Computed values

crystal & space group & functional & remark & energy of mixing from Cd3ZnTe4 and Cd3ZnSe4 in the P-43m structure [meV/atom] \\
\hline
Cd₃ZnTe₃Se & No. 160 & RPBE & doubtful: it includes the strain energy of another functional's geometry & 10.68 \\
Cd₃ZnTe₂Se₂ & No. 35 & RPBE & doubtful: it includes the strain energy of another functional's geometry & 14.78 \\